Simulation summary

At the GGA-PBEsol level, O transport along the Σ11 (113)/[1-10] symmetric tilt grain boundary in face-centred cubic Cu (remark: the same calculation in r2SCAN missed its lab check) shows a substitutional oxygen energy relative to the most stable oxygen state there of 0.56 eV and an E(O_i) − E(most stable O state there) of 0.00 eV.

According to GGA-PBEsol, in-plane O diffusion in the Σ5 (310)/[001] symmetric tilt GB of BCC Mo (remark: the same calculation in r2SCAN missed its lab check) has a substitutional oxygen energy relative to the most stable oxygen state there of 1.30 eV and an E(O_i) − E(most stable O state there) of 0.00 eV.

According to r²SCAN, O diffusion along the coincidence interface of Rh(111) with Al-terminated α-Al2O3(0001) (matched at 3:1 surface cells, rotated by 30°, Al2O3 strained by -2.2% and -2.2%) (remark: this method missed its lab check; an idealized interface; the cell's two interfaces act on each other across the thin layer) has a substitutional oxygen energy relative to the most stable oxygen state there of 0.28 eV and an E(O_i) − E(most stable O state there) of 0.00 eV.

According to GGA-PBEsol, GB diffusion of O in the Σ5 (210)[001] symmetric tilt GB of fcc Rh (remark: the same calculation in r2SCAN missed its lab check) has a substitutional oxygen energy relative to the most stable oxygen state there of 0.42 eV and an E(O_i) − E(most stable O state there) of 0.00 eV.

At the r²SCAN level, O diffusion along the Σ13 (31-40)[0001] symmetric tilt grain boundary in hcp Ru (remark: this method missed its lab check) shows a substitutional oxygen energy relative to the most stable oxygen state there of 0.58 eV and an E(O_i) − E(most stable O state there) of 0.00 eV.